{"compound": "HfMnIr₂", "space_group": "Fm3̄m", "system": "(110)-oriented surface, thickness t = 4.4 Å", "method": "r2SCAN meta-GGA", "density of states within about 0.2 eV of the Fermi level [states/eV per atom]": 0.556, "spin polarisation near the Fermi level [%]": 24.04, "largest spin moment on one atom [μB]": 4.213}
{"compound": "CaRh2GaSi", "space_group": "I4mm", "system": "(100) surface, 8.2 Å film", "method": "GGA-PBEsol", "density of states within about 0.2 eV of the Fermi level [states/eV per atom]": 0.561}